Within mTASK, B7As3Sb4 (R3) (-3.6% (0001) biaxial strain, out-of-plane dimension fixed) is found to have an electron effective mass m* of 0.30 m_0. Within r²SCAN, ordered In0.25Ga0.75Ni (R-3m) is found to have an average volume per atom of 12.9 A^3/atom. Within QSGW, Ag2HfTeO6 (Fm-3m) is found to have a calculated min. direct gap of 4.535 eV. Pt2Al3 (P-3m1) was studied in r²SCAN, where its calculated band gap Eg equals 0.00 eV. HfPd2O6 (P-31m) was studied in mBEEF, where its average volume per atom equals 11.1 A^3/atom. Within HSE06+D3(BJ), SnZrSe2Te2 (Cm) (-2.4% biaxial strain in the (100) plane) is found to have a calculated band gap Eg of 0.00 eV. Within SG4, Pb2Mg2SSe3 (P4mm) (+3% biaxial strain in the (110) plane) is found to have an electron effective mass m* of 0.54 m_0. Within rVV10, C4H11NO2 (P21/c) (at a pressure of 4.5 GPa) is found to have a lowest zone-center optical phonon frequency (negative if imaginary) of 87.56 cm⁻¹. Within PET-MAD-S 1.6 (machine-learned potential), Cs2LiRhF6 (P-3m1) is found to have a stiffness matrix element C44 of 7.02 GPa and a Poisson's ratio from the Hill-averaged bulk and shear moduli of 0.303. Li3MgW2Pd18 (I4mm) was studied in HSE03, where its calculated band gap Eg equals 0.00 eV. Within PBEsol, La3AlO6 (R-3) (at a pressure of 9 GPa) is found to have an electron effective mass m* of 1.32 m_0. Within r²SCAN, RbNa3Ga4H4 (Pm) (remark: doubtful) is found to have a calculated density of 3.050 g/cm³, a mean nearest-neighbor separation of 1.970 Å, an a of 7.192 Å and a unit-cell edge length c of 7.768 Å.